Calculated properties

According to r2SCAN, CaZnGa3 (I4mm) has a magnetic moment of 0.00 μB per atom.
According to r2SCAN, Ga3AlSb4 (I-42m) has a magnetic moment of 0.00 μB per atom.
At the revTPSS level, Sr2LaPt (P4/nmm) shows a magnetic moment of 0.00 μB per atom.
According to r2SCAN, Pr3Ni6Ga2 (Im-3m) (remark: 4f moments left out) has a magnetic moment of 0.04 μB per atom.
According to r2SCAN+rVV10, Nb2Si (I4/mcm) has a magnetic moment of 0.00 μB per atom.
At the r2SCAN+U level, weberite-type Na2NiCrF7 (remark: the magnetic order is undecided) shows a magnetic moment of 0.09 μB per atom.
According to r2SCAN, ZrIr2Si2 (P4/nmm) has a magnetic moment of 0.00 μB per atom.
At the r2SCAN level, Ta3Zn2N (P4132) shows a magnetic moment of 0.00 μB per atom.
At the r2SCAN+rVV10 level, Cu2SnBr6 (P21/c) shows a magnetic moment of 0.00 μB per atom.
At the r2SCAN level, Ca3V2O8 (C2/c) shows a magnetic moment of 0.00 μB per atom.
According to r2SCAN, Ca4Ta2O9 (P-3c1) has a magnetic moment of 0.00 μB per atom.
At the r2SCAN+rVV10 level, Ra3SrTi4O12 (I4mm) shows a magnetic moment of 0.00 μB per atom.